Simulation summary

Calculations on an O atom (bonded to 2 Ga and 1 Zn; 3.08 Å from the defect) at interstitial H (charge +1; as a hydroxyl; nearest metals Zn at 2.4 Å, In at 2.4 Å, Zn at 2.5 Å, Zn at 2.7 Å and Zn at 2.7 Å) in amorphous In-Ga-Zn oxide (In:Ga:Zn = 1:3:2) with LAK on r2SCAN geometries (remark: such values missed their lab check; a learned potential made the glass) yield a ¹⁷O quadrupolar coupling constant C_Q of 4.43 MHz.
With LAK on r2SCAN geometries, we obtain for an O atom (bonded to 1 Ga and 3 Zn; 3.24 Å from the defect) at interstitial H (charge +1; as a hydroxyl; nearest metals Zn at 2.4 Å, Zn at 2.5 Å, Zn at 2.7 Å, Ga at 2.9 Å and In at 2.9 Å) in amorphous In-Ga-Zn-O (In:Ga:Zn = 1:3:6) (remark: such values missed their lab check; a learned potential made the glass; the sign means little, as η is near 1) a ¹⁷O quadrupolar coupling constant C_Q of 3.42 MHz.
With r2SCAN, we obtain for an O atom (bonded to 4 In; 2.91 Å from the defect) at an O vacancy (charge +2; the missing O was bonded to 3 In and 1 Zn; nearest metals In at 2.1 Å, In at 2.2 Å, Zn at 2.3 Å, In at 2.7 Å and Zn at 3.2 Å) in amorphous In-Zn oxide (In:Zn = 2:1) (remark: such values missed their lab check; a learned potential made the glass; includes a lasting rearrangement of the glass; the sign means little, as η is near 1) a ¹⁷O quadrupolar coupling constant C_Q of 1.29 MHz and an electric field gradient asymmetry parameter of 0.98.
With r2SCAN, we obtain for an O atom (bonded to 4 Zn at 1.91 to 1.98 Å) in amorphous ternary oxide containing indium and zinc in a mole ratio of 1 to 5 (pristine, quenched model 2) (remark: such values missed their lab check; a learned potential made the glass; the sign means little, as η is near 1) a ¹⁷O quadrupolar coupling constant C_Q of -1.80 MHz and an electric field gradient asymmetry parameter of 0.90.
Calculations on an O atom (bonded to 3 In and 1 Ga; 2.91 Å from the defect) at an O vacancy holding one H (charge +1; as H on metal; the missing O was bonded to 1 In and 2 Ga; nearest metals Ga at 1.8 Å, Ga at 2.2 Å, In at 2.3 Å, In at 3.2 Å and Ga at 3.2 Å) in amorphous ternary oxide containing indium and gallium in a mole ratio of 3 to 1 with LAK on r2SCAN geometries (remark: such values missed their lab check; a learned potential made the glass) yield a ¹⁷O quadrupolar coupling constant C_Q of -1.64 MHz.
Calculations on an O atom (bonded to 1 In and 3 Zn; 3.63 Å from the defect) at an O vacancy holding one H (charge -1; as H on metal; the missing O was bonded to 1 Ga and 2 Zn; nearest metals Ga at 1.9 Å, Zn at 2.0 Å, Zn at 2.5 Å, Zn at 3.5 Å and Zn at 3.6 Å) in amorphous In-Ga-Zn-O (In:Ga:Zn = 1:1:4) with HSE06 on r2SCAN geometries (remark: such values missed their lab check; a learned potential made the glass; metals trap two of the electrons, and in HSE06 such forms are almost never as stable as charge +1; includes a lasting rearrangement of the glass) yield a ¹⁷O quadrupolar coupling constant C_Q of -3.61 MHz.
Calculations on an O atom (bonded to 2 In and 2 Zn; 3.59 Å from the defect) at an O vacancy (charge +2; the missing O was bonded to 2 In and 2 Zn; nearest metals Zn at 2.0 Å, Zn at 2.4 Å, In at 2.4 Å, In at 2.7 Å and Zn at 3.0 Å) in amorphous In-Ga-Zn-O (In:Ga:Zn = 5:1:6) with r2SCAN (remark: such values missed their lab check; a learned potential made the glass) yield a ¹⁷O quadrupolar coupling constant C_Q of 2.47 MHz and an electric field gradient asymmetry parameter of 0.43.
With r2SCAN, we obtain for an O atom (bonded to 2 In and 2 Zn; 3.89 Å from the defect) at interstitial H (charge -1; as H on metal; nearest metals In at 1.9 Å, In at 2.1 Å, In at 3.0 Å, Zn at 3.3 Å and Ga at 3.6 Å) in amorphous In-Ga-Zn-O (In:Ga:Zn = 4:2:3) (remark: such values missed their lab check; a learned potential made the glass; usually not the lowest form at this charge; the sign means little, as η is near 1) a ¹⁷O quadrupolar coupling constant C_Q of 1.96 MHz and an electric field gradient asymmetry parameter of 0.97.
With LAK on r2SCAN geometries, we obtain for an O atom (bonded to 3 In and 1 Zn at 1.94 to 2.27 Å) in amorphous In-Ga-Zn-O (In:Ga:Zn = 4:1:1) (pristine, quenched model 4) (remark: such values missed their lab check; a learned potential made the glass) a ¹⁷O quadrupolar coupling constant C_Q of 2.10 MHz.
With HSE06 on r2SCAN geometries, we obtain for an O atom (bonded to 2 Ga and 1 Zn; 2.57 Å from the defect) at interstitial H (charge -1; as H on metal; nearest metals Zn at 1.6 Å, Ga at 2.0 Å, Zn at 3.0 Å, Zn at 3.1 Å and In at 3.2 Å) in reduced-density amorphous InGaZnO4 (ρ = 5.53 g cm⁻³) (remark: such values missed their lab check; a learned potential made the glass; usually not the lowest form at this charge) a ¹⁷O quadrupolar coupling constant C_Q of 5.87 MHz.
Calculations on an O atom (bonded to 2 In and 1 Ga; 3.93 Å from the defect) at an O vacancy (charge 0; the missing O was bonded to 2 In and 2 Ga; nearest metals Ga at 1.8 Å, In at 1.8 Å, Ga at 2.2 Å, In at 2.8 Å and Ga at 3.5 Å) in amorphous ternary oxide containing indium and gallium in a mole ratio of 1 to 2 with r2SCAN (remark: such values missed their lab check; a learned potential made the glass; includes a lasting rearrangement of the glass) yield a ¹⁷O quadrupolar coupling constant C_Q of 6.00 MHz and an electric field gradient asymmetry parameter of 0.54.
Calculations on an O atom (bonded to 1 In and 2 Ga at 1.83 to 2.10 Å) in amorphous ternary oxide containing indium and gallium in a mole ratio of 1 to 5 (pristine, quenched model 2) with r2SCAN with semicore states (remark: such values missed their lab check; a learned potential made the glass; the sign means little, as η is near 1) yield a ¹⁷O quadrupolar coupling constant C_Q of 4.32 MHz.
Calculations on an O atom (bonded to 3 In and 1 Zn; 3.09 Å from the defect) at an O vacancy holding two H (charge +2; as one H on metal and a hydroxyl; the missing O was bonded to 2 In and 2 Zn; nearest metals In at 2.0 Å, Zn at 2.2 Å, In at 2.4 Å, Zn at 2.7 Å and Zn at 3.1 Å) in amorphous In-Ga-Zn-O (In:Ga:Zn = 3:1:1) with HSE06 on r2SCAN geometries (remark: such values missed their lab check; a learned potential made the glass) yield a ¹⁷O quadrupolar coupling constant C_Q of 3.42 MHz.
With LAK on r2SCAN geometries, we obtain for an O atom (bonded to 2 In and 2 Zn at 1.97 to 2.25 Å) in amorphous In-Zn oxide (In:Zn = 1:3) (defect-free, quenched sample 2) (remark: such values missed their lab check; a learned potential made the glass) a ¹⁷O quadrupolar coupling constant C_Q of 1.99 MHz.
Calculations on an O atom (neighbours Ga at 1.85 Å (which has 4 O), In at 2.03 Å (5 O), In at 2.08 Å (5 O); 3.81 Å from the defect) at interstitial H (charge -1; as H on metal; nearest metals Zn at 1.7 Å, In at 1.9 Å, Ga at 2.4 Å, Zn at 3.2 Å and In at 3.3 Å) in amorphous In-Ga-Zn oxide (In:Ga:Zn = 3:1:2) with r2SCAN (remark: such values missed their lab check; a learned potential made the glass; usually not the lowest form at this charge) yield a ¹⁷O quadrupolar coupling constant C_Q of 4.19 MHz and an electric field gradient asymmetry parameter of 0.41.
Calculations on an O atom (bonded to 2 In and 1 Ga; 3.79 Å from the defect) at interstitial H (charge -1; as a hydroxyl; nearest metals Zn at 2.4 Å, Zn at 2.4 Å, Zn at 2.5 Å, Ga at 2.8 Å and In at 3.0 Å) in amorphous In-Ga-Zn oxide (In:Ga:Zn = 1:1:2) with LAK on r2SCAN geometries (remark: such values missed their lab check; a learned potential made the glass; it may ionize in a larger cell; metals trap two of the electrons, and in HSE06 such forms are almost never as stable as charge +1) yield a ¹⁷O quadrupolar coupling constant C_Q of 3.36 MHz.
Calculations on an O atom (bonded to 1 In and 3 Zn; 2.73 Å from the defect) at an O vacancy (charge +2; the missing O was bonded to 1 In and 3 Zn; nearest metals Zn at 1.9 Å, In at 2.1 Å, Zn at 2.2 Å, Zn at 3.1 Å and Zn at 3.2 Å) in amorphous ternary oxide containing indium and zinc in a mole ratio of 1 to 1 with HSE06 on r2SCAN geometries (remark: such values missed their lab check; a learned potential made the glass) yield a ¹⁷O quadrupolar coupling constant C_Q of 2.85 MHz.
Calculations on an O atom (bonded to 3 In and 1 Zn at 1.97 to 2.20 Å) in amorphous In-Ga-Zn-O (In:Ga:Zn = 10:1:1) (pristine, quenched model 2) with r2SCAN with semicore states (remark: such values missed their lab check; a learned potential made the glass) yield a ¹⁷O quadrupolar coupling constant C_Q of 1.41 MHz.
Calculations on an O atom (bonded to 2 In and 1 Ga; 3.69 Å from the defect) at interstitial H (charge -1; as a hydroxyl; nearest metals Ga at 2.4 Å, Zn at 2.6 Å, Zn at 2.6 Å, In at 2.8 Å and Ga at 2.9 Å) in amorphous In-Ga-Zn-O (In:Ga:Zn = 2:2:1) with r2SCAN (remark: such values missed their lab check; a learned potential made the glass; it may ionize in a larger cell; metals trap two of the electrons, and in HSE06 such forms are almost never as stable as charge +1) yield a ¹⁷O quadrupolar coupling constant C_Q of -3.36 MHz and an electric field gradient asymmetry parameter of 0.71.
With r2SCAN, we obtain for an O atom (bonded to 2 In and 2 Zn; 2.90 Å from the defect) at interstitial H (charge -1; as H on metal; nearest metals Zn at 1.6 Å, Ga at 1.8 Å, In at 3.0 Å, Zn at 3.5 Å and In at 3.5 Å) in amorphous In-Ga-Zn-O (In:Ga:Zn = 2:1:2) (remark: such values missed their lab check; a learned potential made the glass; usually not the lowest form at this charge; includes a lasting rearrangement of the glass) a ¹⁷O quadrupolar coupling constant C_Q of -1.85 MHz and an electric field gradient asymmetry parameter of 0.50.
With LAK on r2SCAN geometries, we obtain for an O atom (bonded to 3 Ga; 2.65 Å from the defect) (the higher in coupling of 2 such) at interstitial H (charge -1; as H on metal; nearest metals Ga at 1.6 Å, Ga at 2.8 Å, Ga at 2.9 Å, Ga at 3.0 Å and Ga at 3.2 Å) in amorphous-phase Ga2O3 (remark: such values missed their lab check; a learned potential made the glass; usually not the lowest form at this charge) a ¹⁷O quadrupolar coupling constant C_Q of 5.96 MHz.
With r2SCAN with semicore states, we obtain for an O atom (bonded to 2 Ga and 1 Zn at 1.81 to 1.99 Å) in amorphous Ga-Zn oxide (Ga:Zn = 5:1) (defect-free, quenched sample 2) (remark: such values missed their lab check; a learned potential made the glass) a ¹⁷O quadrupolar coupling constant C_Q of 5.62 MHz.
Calculations on an O atom (bonded to 3 In and 1 Ga; 2.66 Å from the defect) at interstitial H (charge +1; as a hydroxyl; nearest metals Zn at 2.4 Å, Ga at 2.5 Å, In at 2.6 Å, In at 2.7 Å and In at 2.7 Å) in amorphous In-Ga-Zn-O (In:Ga:Zn = 2:1:1) with LAK on r2SCAN geometries (remark: such values missed their lab check; a learned potential made the glass) yield a ¹⁷O quadrupolar coupling constant C_Q of 2.30 MHz.
Calculations on an O atom (bonded to 2 In and 1 Ga; 3.64 Å from the defect) at interstitial H (charge -1; as a hydroxyl; nearest metals Ga at 2.4 Å, In at 2.5 Å, Ga at 3.0 Å, In at 3.3 Å and Ga at 3.3 Å) in amorphous In-Ga-Zn-O (In:Ga:Zn = 1:2:1) with LAK on r2SCAN geometries (remark: such values missed their lab check; a learned potential made the glass; metals trap two of the electrons, and in HSE06 such forms are almost never as stable as charge +1; includes a lasting rearrangement of the glass) yield a ¹⁷O quadrupolar coupling constant C_Q of 5.09 MHz.